DFT results

r2SCAN meta-GGA gives WMoRu6 (P-6m2) an average Bader volume of W of 13.2 Å³, an average Bader volume of Mo of 12.6 Å³ and an average Bader volume of Ru of 14.4 Å³.
r2SCAN meta-GGA gives Au4InSnSb2 (I4/mmm) (remark: metallic, and in good metals electrons carry most of the heat) a K/G of 5.97, a longitudinal elastic wave velocity (vl) of 3.01 km s⁻¹, a sound velocity vT (shear mode) of 1.11 km s⁻¹, an average speed of sound of 1.26 km s⁻¹, a θD of 132 K and a κph,min of 0.36 W/m·K.
r2SCAN meta-GGA predicts that Ca2LaGa6 (P6/mmm) has an E_f of -0.7 eV atom⁻¹.
r²SCAN+rVV10 shifted to the HSE06 gap predicts that K2MgI2Br2 (C2/m) has a long-wavelength refractive index of 1.81, an optical dielectric constant of 3.26, a n(589 nm) of 1.85, a Δn(λ → ∞) of 0.037, a birefringence at a wavelength of 589 nm of 0.044 and an Abbe number Vd of 27.